First-principles data

r2SCAN+rVV10 run on hydroxylated bixbyite Y2O3(111), with 3.1 bridging OH per nm², after replacing 0.5 OH per nm² by Br, simulation cell with a 1.94 nm² cross-section parallel to the surface (remark: from a provisional projection) finished: arithmetic mean of the Br-Y ICOHP over added Br atoms bonded to 3 Y = -1.83 eV, mean ICOBI per Br–Y bond, added Br with 3 Y neighbors = 0.29